Simulation summary

crystal & space group & case & experimental value & theory & remark & surface energy [J/m²] \\
\hline
cubic zinc sulfide(110) surface & - & - & - & r²SCAN & - & 0.55 \\
BrCuO2Sr2(10-14) surface & No. 166 & - & - & r²SCAN+rVV10 & - & 0.63 \\
YMg2Si2 & P4/mmm & (110) surface & - & r²SCAN & - & 1.04 \\
NbSi31(100) surface & No. 217 & - & - & r²SCAN & - & 1.44 \\
AlB2-type TaB2 & P6/mmm & (10-11) surface & - & r²SCAN+rVV10 & - & 1.83 \\
AgBa2ClO2(10-11) surface & No. 166 & - & - & r²SCAN+rVV10 & - & 0.69 \\
AuBa2BrO2(10-11) surface & No. 166 & - & - & r²SCAN+rVV10 & - & 0.64 \\
LiSn3(213) surface & No. 139 & - & - & r²SCAN+rVV10 & perhaps lowered by a distortion & 0.49 \\
Sc2Au2Sn & P4/mbm & (100) surface & - & r²SCAN & - & 1.19 \\
BiSi31(321) surface & No. 217 & - & - & r²SCAN & - & 1.48 \\
AlSi31 & I-43m & (321) surface & - & r²SCAN & - & 1.57 \\
zinc-blende indium phosphide(311) surface & No. 216 & - & InP (F-43m): surface energy = 0.86 J/m² (single crystal, (110) face, indentation bend fracture) & r²SCAN+rVV10 & may be polar & 1.03 \\
Sr2AuO2I & R-3m & (0001) surface & - & r²SCAN+rVV10 & may be polar & 1.29 \\
In2LiPt(111) surface & No. 225 & - & - & r²SCAN & - & 0.77 \\
AlAu2Hf(111) surface & No. 225 & another cut & - & r²SCAN+rVV10 & - & 1.54 \\
Ba2BrCuO2(10-14) surface & No. 166 & - & - & r²SCAN+rVV10 & - & 0.49 \\
B4Os3Sc(021) surface & No. 63 & - & - & r²SCAN+rVV10 & - & 3.66 \\
osmium diboride(10-10) surface & No. 194 & - & - & r²SCAN+rVV10 & - & 2.61 \\
Heusler AlCu2Hf(110) surface & No. 225 & - & - & r²SCAN+rVV10 & - & 2.18 \\
SnTeY2(110) surface & No. 123 & - & - & r²SCAN+rVV10 & - & 0.73 \\
BSnTi3(310) surface & No. 221 & - & - & r²SCAN+rVV10 & - & 2.40 \\
GeSi31(100) surface & No. 217 & another cut & - & r²SCAN & may be polar & 1.59 \\
AgClO2Sr2(10-17) surface & No. 166 & - & - & r²SCAN+rVV10 & - & 0.73 \\
Mg26MnO27(100) surface & No. 225 & - & - & r²SCAN & - & 1.06 \\